Sr2IrNiO6 (100) (I4/m, no. 87), 5.5-Å-thick slab by HSE06 => total magnetic moment per atom 0.30 μB/atom
Cd3Zn4Se7 (R3, no. 146), neutral Se monovacancy (next to 1 Cd and 3 Zn), 28-atom supercell by HSE06 => average outward relaxation of the first-neighbor shell around the defect -0.068 Å, largest displacement of a host atom 0.956 Å